GGA-PBE predicts that the Vac_Al^{0} defect in AlInO3 (space group P63/mmc) (30-atom cell, chemical potentials of the pure elements) has a defect formation energy of 11.36 eV.
GGA-PBE predicts that a neutral O interstitial in θ-TaN (space group P-6m2) (36-atom cell, N-rich) has a defect formation energy of 0.41 eV.
GGA-PBEsol gives the Vac_Cu^{0} defect in CuAl (space group P4/mmm) (32-atom cell, Al-rich growth conditions) (remark: doubtful: it includes the strain energy of another functional's geometry) a defect formation energy of 0.01 eV.
GGA-PBE predicts that the Vac_Te^{0} defect (site 2 of 5) in a sheet of BiSb3SeTe5 (20-atom cell, chemical potentials of the pure elements) (remark: doubtful: it includes the strain energy of another functional's geometry) has a defect formation energy of 1.19 eV.
r2SCAN+D4 gives the Vac_O^{0} defect (site 6 of 10) in In4AsPO10 (space group P1) (32-atom cell, chemical potentials of the pure elements) a defect formation energy of 4.74 eV.
LDA gives the Vac_W^{0} defect in MoWSe3Te (space group P3m1) (24-atom cell, chemical potentials of the pure elements) (remark: doubtful: it includes the strain energy of another functional's geometry) a defect formation energy of 4.79 eV.
r²SCAN gives the Mg_i^{0} defect in rock-salt magnesium sulfide (54-atom cell, Mg-rich growth conditions) a defect formation energy of 5.76 eV.
MACE-MPA-0+D3(BJ) (machine-learned potential) gives the Vac_Se^{0} defect in MoWS3Se (space group Cm) (36-atom cell, chemical potentials of the pure elements) a defect formation energy of 2.60 eV.
MACE-MPA-0+D3(BJ) (machine-learned potential) gives the Vac_Ti^{0} defect (site 2 of 2) in Ti3HfO8 (space group Cmmm) (24-atom cell, chemical potentials of the pure elements) a defect formation energy of 14.76 eV.
PBEsol+D3(BJ) predicts that the Vac_Sn^{0} defect in SnGeO4 (space group Cmmm) (24-atom cell, chemical potentials of the pure elements) (remark: doubtful: it includes the strain energy of another functional's geometry) has a defect formation energy of 11.80 eV.
GGA-PBEsol predicts that the Vac_Al^{0} defect in Al2PSb (space group P-4m2) (32-atom cell, chemical potentials of the pure elements) has a defect formation energy of 2.72 eV.
GGA-PBE gives the Vac_Pt^{0} defect in PtIrGeSi (space group Pmc21) (32-atom cell, chemical potentials of the pure elements) (remark: doubtful: it includes the strain energy of another functional's geometry) a defect formation energy of 1.93 eV.